DFT results

| crystal | space group | system | theory | valence band maximum below the vacuum level [eV] |
|---|---|---|---|---|
| Ca2AlNbO6 | R-3 | (11-20) surface | DFT (r2SCAN) | 6.7 |
| Pb3In2Te3I2 | Cmcm | (010) surface | DFT (r2SCAN) | 4.0 |
| trigonal HfMo2O8(0001) slab | P-31c, no. 163 | - | DFT (r2SCAN) | 9.1 |
| triclinic Ca2 O8 Zr3(02-1) slab | P-1, no. 2 | - | DFT (r2SCAN) | 6.5 |
| CsRbSi4O9 | P63 | (12-30) surface | DFT (r2SCAN) | 4.0 |
| cubic Ac2 Al1 Ga1 O6(210) slab | Fm-3m, no. 225 | - | DFT (r2SCAN) | 5.3 |
| orthorhombic B1 Cr2 O6 V1(100) slab | Pna2_1, no. 33 | - | DFT (r2SCAN) | 5.2 |
| hexagonal Mo1 Nb1 S6 Tc1(0001) slab | P6_3/m, no. 176 | - | r2SCAN+rVV10 | 6.0 |
| monoclinic Ag2 H1 O4 V1(001) slab | P2_1, no. 4 | - | r2SCAN+rVV10 | 6.7 |
| orthorhombic Ag1 Al3 Au2 O6(310) slab | Cmcm, no. 63 | - | DFT (r2SCAN) | 5.2 |
| triclinic Ge6 In14 Pd1 S28(001) slab | P-1, no. 2 | - | DFT (r2SCAN) | 5.5 |
| orthorhombic Al1 N4 Sc1 Sr3(001) slab | Pnna, no. 52 | - | r2SCAN+rVV10 | 2.6 |